Computed values

At the transition-state theory on r2SCAN+rVV10 level, bis(ethylcyclopentadienyl)ruthenium adsorbed on a full inhibitor layer of (dimethylamino)trimethylsilane (bound by SiMe3(NMe2) + H* → SiC3H9* + C2H7N; 2.8 per nm²) on amorphous SiO2 with 4.1×10¹⁴ OH/cm² (1.45 nm² cell, gas at 10 Pa) (remark: not checked against measurements; one patch of a glass that a learned potential made; the slab has a lower form; with estimated vibrations) shows a log10 of the equilibrium fractional coverage by the intact molecule, ignoring reactions (250 °C) of -8.9. According to transition-state theory on ωB97M-V//r2SCAN+rVV10, acetic acid adsorbed on amorphous Si3N4 with 4.3 NH2 and 4.3 NH per nm² (1.16 nm² cell, gas at 10 Pa) (remark: not checked against measurements; one patch of a glass that a learned potential made; the slab has a lower form) has a log10 of the equilibrium fractional coverage by the intact molecule, ignoring reactions (250 °C) of -5.3.